First-principles data

monoclinic HfO2 (P21/c), Tc on Hf's site, charge -1, spin 1, about C1 symmetry, nucleus: O with 3 Hf at 2.12 to 2.23 Å and 1 Tc at 2.23 Å, 2.23 Å from the atom with the most spin by HSE06 → isotropic part of the ¹⁷O hyperfine tensor -6.53 MHz, uniaxial hyperfine constant b of the oxygen-17 nucleus (A∥ = a + 2b) -1.91 MHz, ¹⁷O quadrupole coupling constant -1.32 MHz, electric field gradient asymmetry parameter 0.76, N↑ − N↓ in the atom's Voronoi cell 0.028 electrons, site-projected net spin of s character (PAW sphere) 0.001 electrons